DFT results

| Compound | Method | Remark | Result |
|---|---|---|---|
| reaction SiN(CH3)2* + H* → HN(CH3)2* + Si* on Sc/Si-terminated ScSi(010) (axes c < a < b) | rev-vdW-DF2 | a lower path, on which other bonds change too, may exist | N-Si bond length in the transition state (breaking bond) 1.97 Å; N-H bond length in the transition state (forming bond) 1.41 Å; imaginary frequency of the transition state (magnitude, rigid slab) 1278 cm^-1; net Bader charge on the adsorbate in the activated complex -0.88 e; ZPE(TS) − ZPE(reactant state) -0.03 eV |
| reaction SiFN(CH3)2* → N(CH3)2* + SiF* on Mo/Si-terminated tetragonal MoSi2(110) | rev-vdW-DF2 | - | N-Si bond length in the transition state (breaking bond) 2.62 Å; imaginary frequency of the transition state (magnitude, rigid slab) 161 cm^-1; net Bader charge on the adsorbate in the activated complex -0.57 e; ZPE(TS) − ZPE(reactant state) -0.07 eV |